Computed values

trigonal CaPt3B [P-31m], neutral B_i, 30 atoms per supercell, pure elements as reference; mBEEF (remark: doubtful: it includes the strain energy of another functional's geometry); formation energy: 0.05 eV
CsCl-type VRu, Sn_V, 1 in every 16 substituted; r2SCAN meta-GGA; lattice constant a: 3.002 Å; mean distance from the doped site to its 8 nearest neighbours: 2.682 Å; change in volume per atom: 1.544 %
Ca3Pt6PdB2 [C2/m], neutral Ca vacancy (20-fold site), 36-atom cell; r²SCAN+SOC; density of states within about 0.4 eV of the Fermi level: 0.325 states/eV per atom
monoclinic CsTaP2O8 [C2/m], neutral P_i, periodic cell with 48 atoms; r²SCAN+D3(BJ)-ATM; net spin moment of the cell: 1 μB; largest spin moment on one atom: 0.212 μB
orthorhombic Sr2MgP2 [Cmc21]; HSE06 hybrid DFT; calculated band gap: 2.01 eV
Ba2Cu2O3 [C2/m]; SG4; mean electron effective mass: 0.85 electron masses
monoclinic NiAu2Sn4 [C2/m], (001) surface plane, 5.8-Å-thick slab; r2SCAN meta-GGA; work function: 4.62 eV
orthorhombic PtBr2I2 [Cmmm]; HSE06+D3; calculated widest gap near the Fermi level: 1.181 eV; calculated gap between filled and empty levels: 1.181 eV